Computed values

With scalar-relativistic r²SCAN, we obtain for an isolated Fe⁰–Br⁰ atom pair (lowest electronic state found, relative to the separate atoms) (remark: not checked against measurements) an interatomic potential at 0.6 Å of 826.4 eV, an interatomic potential at 0.7 Å of 485.9 eV, an interatomic potential at 0.8 Å of 290.2 eV, an interatomic potential at 0.9 Å of 173.9 eV, an interatomic potential at 1 Å of 105.8 eV and an interatomic potential at 1.1 Å of 66.04 eV. With scalar-relativistic MP2, we obtain for an isolated pair of neutral V and Ga atoms (lowest electronic state found, relative to the separate atoms) (remark: not checked against measurements; less sure, as one determinant describes the pair poorly) an interatomic potential at 1.5 Å of 10.48 eV. With scalar-relativistic MP2, we obtain for an isolated F⁰–Sr⁰ atom pair (lowest electronic state found, relative to the separate atoms) (remark: not checked against measurements) an interatomic potential at 1 Å of 49.87 eV, an interatomic potential at 1.1 Å of 30.20 eV, an interatomic potential at 1.2 Å of 17.94 eV, an interatomic potential at 1.3 Å of 9.819 eV, an interatomic potential at 1.4 Å of 4.236 eV and an interatomic potential at 1.5 Å of 0.399 eV. Calculations on an isolated pair of neutral Ir and Tl atoms (lowest electronic state found, relative to the separate atoms) with scalar-relativistic ωB97M-V (remark: not checked against measurements; lacks spin-orbit coupling, which matters here) yield an interatomic potential at 1.2 Å of 149.6 eV, an interatomic potential at 1.3 Å of 97.10 eV, an interatomic potential at 1.4 Å of 62.91 eV, an interatomic potential at 1.5 Å of 40.51 eV, an interatomic potential at 1.6 Å of 25.80 eV and an interatomic potential at 1.8 Å of 9.751 eV. With scalar-relativistic r²SCAN, we obtain for an isolated Si⁰–Pd⁰ atom pair (lowest electronic state found, relative to the separate atoms) (remark: not checked against measurements) an interatomic potential at 1.8 Å of -2.271 eV and an interatomic potential at 2 Å of -3.418 eV. Calculations on an isolated S⁰–Ag⁰ atom pair (lowest electronic state found, relative to the separate atoms) with scalar-relativistic r²SCAN (remark: not checked against measurements) yield an interatomic potential at 2 Å of -1.877 eV and an interatomic potential at 2.2 Å of -2.418 eV. Calculations on an isolated Si⁰–Ca⁰ atom pair (lowest electronic state found, relative to the separate atoms) with scalar-relativistic r²SCAN (remark: not checked against measurements) yield an interatomic potential at 0.15 Å of 9936.7 eV, an interatomic potential at 0.2 Å of 5700.7 eV, an interatomic potential at 0.25 Å of 3597.3 eV, an interatomic potential at 0.3 Å of 2463.3 eV, an interatomic potential at 0.35 Å of 1754.5 eV and an interatomic potential at 0.4 Å of 1239.0 eV. With scalar-relativistic PBE0, we obtain for an isolated Ba⁰–Ir⁰ atom pair (lowest electronic state found, relative to the separate atoms) (remark: not checked against measurements) an interatomic potential at 0.4 Å of 8973.8 eV, an interatomic potential at 0.45 Å of 6255.7 eV, an interatomic potential at 0.5 Å of 4514.7 eV, an interatomic potential at 0.6 Å of 2501.1 eV, an interatomic potential at 0.7 Å of 1437.8 eV and an interatomic potential at 0.8 Å of 859.9 eV. Calculations on an isolated B⁰–Zn⁰ atom pair (lowest electronic state found, relative to the separate atoms) with scalar-relativistic LDA (remark: not checked against measurements) yield an interatomic potential at 0.8 Å of 60.49 eV, an interatomic potential at 0.9 Å of 37.93 eV, an interatomic potential at 1 Å of 24.33 eV, an interatomic potential at 1.1 Å of 15.61 eV, an interatomic potential at 1.2 Å of 9.825 eV and an interatomic potential at 1.3 Å of 5.975 eV. With scalar-relativistic Hartree-Fock, we obtain for an isolated Al⁰–Y⁰ atom pair (lowest electronic state found, relative to the separate atoms) (remark: not checked against measurements) an interatomic potential at 0.2 Å of 9543.7 eV, an interatomic potential at 0.25 Å of 5905.9 eV, an interatomic potential at 0.3 Å of 3847.0 eV, an interatomic potential at 0.35 Å of 2638.2 eV, an interatomic potential at 0.4 Å of 1894.3 eV and an interatomic potential at 0.45 Å of 1405.5 eV. With scalar-relativistic CCSD(T), we obtain for an isolated Tc⁰–Ru⁰ atom pair (lowest electronic state found, relative to the separate atoms) (remark: not checked against measurements) an interatomic potential at 1.6 Å of 2.790 eV. With scalar-relativistic Hartree-Fock, we obtain for an isolated Mg⁰–Sr⁰ atom pair (lowest electronic state found, relative to the separate atoms) (remark: not checked against measurements) an interatomic potential at 3 Å of 0.983 eV, an interatomic potential at 3.25 Å of 0.533 eV, an interatomic potential at 3.5 Å of 0.290 eV and an interatomic potential at 3.75 Å of 0.164 eV. Calculations on an isolated Mo⁰–Sb⁰ atom pair (lowest electronic state found, relative to the separate atoms) with scalar-relativistic ωB97M-V (remark: not checked against measurements) yield an interatomic potential at 0.35 Å of 8404.2 eV, an interatomic potential at 0.4 Å of 5766.0 eV, an interatomic potential at 0.45 Å of 4135.2 eV, an interatomic potential at 0.5 Å of 3072.1 eV, an interatomic potential at 0.6 Å of 1768.0 eV and an interatomic potential at 0.7 Å of 1025.5 eV. With scalar-relativistic Hartree-Fock, we obtain for an isolated pair of neutral Kr and Ta atoms (lowest electronic state found, relative to the separate atoms) (remark: not checked against measurements; lacks spin-orbit coupling, which matters here) an interatomic potential at 1.1 Å of 149.1 eV, an interatomic potential at 1.2 Å of 100.7 eV, an interatomic potential at 1.3 Å of 68.49 eV, an interatomic potential at 1.4 Å of 47.15 eV, an interatomic potential at 1.5 Å of 32.83 eV and an interatomic potential at 1.6 Å of 23.01 eV. With scalar-relativistic MP2, we obtain for an isolated Mn⁰–Ru⁰ atom pair (lowest electronic state found, relative to the separate atoms) (remark: not checked against measurements; far from CCSD(T), as second order isn't enough) an interatomic potential at 1.2 Å of 30.02 eV and an interatomic potential at 1.3 Å of 14.15 eV. Calculations on an isolated pair of neutral Hg atoms (lowest electronic state found, relative to the separate atoms) with scalar-relativistic r²SCAN (remark: not checked against measurements) yield an interatomic potential at 1 Å of 396.7 eV, an interatomic potential at 1.1 Å of 257.4 eV, an interatomic potential at 1.2 Å of 168.4 eV, an interatomic potential at 1.3 Å of 111.9 eV, an interatomic potential at 1.4 Å of 75.19 eV and an interatomic potential at 1.5 Å of 50.10 eV. With scalar-relativistic Hartree-Fock, we obtain for an isolated H⁰–W⁰ atom pair (lowest electronic state found, relative to the separate atoms) (remark: not checked against measurements) an interatomic potential at 0.07 Å of 8086.9 eV, an interatomic potential at 0.1 Å of 4608.4 eV, an interatomic potential at 0.125 Å of 3158.9 eV, an interatomic potential at 0.15 Å of 2266.4 eV, an interatomic potential at 0.2 Å of 1262.3 eV and an interatomic potential at 0.25 Å of 764.5 eV. With scalar-relativistic LDA, we obtain for an isolated Nb⁰–Au⁰ atom pair (lowest electronic state found, relative to the separate atoms) (remark: not checked against measurements) an interatomic potential at 1.4 Å of 37.82 eV, an interatomic potential at 1.5 Å of 22.98 eV, an interatomic potential at 1.6 Å of 13.38 eV, an interatomic potential at 1.8 Å of 3.018 eV, an interatomic potential at 2 Å of -1.367 eV and an interatomic potential at 2.2 Å of -3.067 eV. With scalar-relativistic LDA, we obtain for an isolated Rb⁰–Cd⁰ atom pair (lowest electronic state found, relative to the separate atoms) (remark: not checked against measurements) an interatomic potential at 2.2 Å of 3.180 eV, an interatomic potential at 2.4 Å of 1.735 eV, an interatomic potential at 2.6 Å of 0.881 eV, an interatomic potential at 2.8 Å of 0.371 eV, an interatomic potential at 3 Å of 0.072 eV and an interatomic potential at 3.25 Å of -0.122 eV. Calculations on an isolated Ga⁰–Ba⁰ atom pair (lowest electronic state found, relative to the separate atoms) with scalar-relativistic LDA (remark: not checked against measurements) yield an interatomic potential at 0.3 Å of 10143.0 eV, an interatomic potential at 0.35 Å of 6857.2 eV, an interatomic potential at 0.4 Å of 4779.9 eV, an interatomic potential at 0.45 Å of 3353.2 eV, an interatomic potential at 0.5 Å of 2418.8 eV and an interatomic potential at 0.6 Å of 1355.8 eV. With scalar-relativistic LDA, we obtain for an isolated Rb⁰–Sr⁰ atom pair (lowest electronic state found, relative to the separate atoms) (remark: not checked against measurements) an interatomic potential at 0.3 Å of 8893.2 eV, an interatomic potential at 0.35 Å of 5966.2 eV, an interatomic potential at 0.4 Å of 4144.7 eV, an interatomic potential at 0.45 Å of 3009.8 eV, an interatomic potential at 0.5 Å of 2222.0 eV and an interatomic potential at 0.6 Å of 1193.9 eV. With scalar-relativistic LDA, we obtain for an isolated Na⁰–Mn⁰ atom pair (lowest electronic state found, relative to the separate atoms) (remark: not checked against measurements) an interatomic potential at 0.15 Å of 9525.5 eV, an interatomic potential at 0.2 Å of 5418.8 eV, an interatomic potential at 0.25 Å of 3395.5 eV, an interatomic potential at 0.3 Å of 2296.8 eV, an interatomic potential at 0.35 Å of 1589.1 eV and an interatomic potential at 0.4 Å of 1095.1 eV. Calculations on an isolated Sc⁰–Nb⁰ atom pair (lowest electronic state found, relative to the separate atoms) with scalar-relativistic r²SCAN (remark: not checked against measurements) yield an interatomic potential at 1.2 Å of 45.58 eV, an interatomic potential at 1.3 Å of 27.59 eV, an interatomic potential at 1.4 Å of 15.92 eV, an interatomic potential at 1.5 Å of 8.435 eV, an interatomic potential at 1.6 Å of 3.800 eV and an interatomic potential at 1.8 Å of -0.315 eV. Calculations on an isolated Kr⁰–Zr⁰ atom pair (lowest electronic state found, relative to the separate atoms) with scalar-relativistic PBE0 (remark: not checked against measurements) yield an interatomic potential at 2.2 Å of 2.117 eV, an interatomic potential at 2.4 Å of 0.879 eV, an interatomic potential at 2.6 Å of 0.336 eV, an interatomic potential at 2.8 Å of 0.113 eV and an interatomic potential at 3 Å of 0.028 eV. With scalar-relativistic PBE0, we obtain for an isolated Li⁰–Cr⁰ atom pair (lowest electronic state found, relative to the separate atoms) (remark: not checked against measurements) an interatomic potential at 0.7 Å of 68.40 eV, an interatomic potential at 0.8 Å of 42.59 eV, an interatomic potential at 0.9 Å of 26.82 eV, an interatomic potential at 1 Å of 17.47 eV, an interatomic potential at 1.1 Å of 12.06 eV and an interatomic potential at 1.2 Å of 8.586 eV. With scalar-relativistic PBE0, we obtain for an isolated Zn⁰–Ru⁰ atom pair (lowest electronic state found, relative to the separate atoms) (remark: not checked against measurements) an interatomic potential at 2.2 Å of -0.122 eV and an interatomic potential at 2.4 Å of -0.486 eV. With scalar-relativistic MP2, we obtain for an isolated Na⁰–Kr⁰ atom pair (lowest electronic state found, relative to the separate atoms) (remark: not checked against measurements) an interatomic potential at 1.1 Å of 53.71 eV, an interatomic potential at 1.2 Å of 38.72 eV, an interatomic potential at 1.3 Å of 27.99 eV, an interatomic potential at 1.4 Å of 20.06 eV, an interatomic potential at 1.5 Å of 14.24 eV and an interatomic potential at 1.6 Å of 10.03 eV. Calculations on an isolated K⁰–Rh⁰ atom pair (lowest electronic state found, relative to the separate atoms) with scalar-relativistic r²SCAN (remark: not checked against measurements) yield an interatomic potential at 0.6 Å of 874.0 eV, an interatomic potential at 0.7 Å of 521.3 eV, an interatomic potential at 0.8 Å of 304.7 eV, an interatomic potential at 0.9 Å of 181.1 eV, an interatomic potential at 1 Å of 110.8 eV and an interatomic potential at 1.1 Å of 69.27 eV. With scalar-relativistic ωB97M-V, we obtain for an isolated pair of neutral Ga and Ir atoms (lowest electronic state found, relative to the separate atoms) (remark: not checked against measurements) an interatomic potential at 0.8 Å of 473.3 eV and an interatomic potential at 0.9 Å of 286.5 eV. Calculations on an isolated pair of neutral Tc and Cs atoms (lowest electronic state found, relative to the separate atoms) with scalar-relativistic LDA (remark: not checked against measurements) yield an interatomic potential at 0.35 Å of 8837.2 eV, an interatomic potential at 0.4 Å of 6094.3 eV, an interatomic potential at 0.45 Å of 4395.9 eV, an interatomic potential at 0.5 Å of 3264.2 eV, an interatomic potential at 0.6 Å of 1859.3 eV and an interatomic potential at 0.7 Å of 1074.3 eV. With scalar-relativistic LDA, we obtain for an isolated Co⁰–Lu⁰ atom pair (lowest electronic state found, relative to the separate atoms) (remark: not checked against measurements) an interatomic potential at 0.3 Å of 10454.7 eV, an interatomic potential at 0.35 Å of 6916.9 eV, an interatomic potential at 0.4 Å of 4655.9 eV, an interatomic potential at 0.45 Å of 3219.6 eV, an interatomic potential at 0.5 Å of 2289.8 eV and an interatomic potential at 0.6 Å of 1221.8 eV. With scalar-relativistic CCSD(T), we obtain for an isolated pair of neutral Se and Bi atoms (lowest electronic state found, relative to the separate atoms) (remark: not checked against measurements; lacks spin-orbit coupling, which matters here) an interatomic potential at 1.1 Å of 160.2 eV, an interatomic potential at 1.2 Å of 104.5 eV, an interatomic potential at 1.3 Å of 68.82 eV, an interatomic potential at 1.4 Å of 45.30 eV, an interatomic potential at 1.5 Å of 29.39 eV and an interatomic potential at 1.6 Å of 18.50 eV.